Simulation summary

[r2SCAN meta-GGA] ZrBi [Cmcm]: average interband ε₂ between 800 and 2500 nm = 27
[r2SCAN meta-GGA] Au8In2Al [Immm]: nearest-neighbour Au–Al distance = 2.54 Å, nearest-neighbour Au–In distance = 2.81 Å, shortest Au–Au bond length = 2.89 Å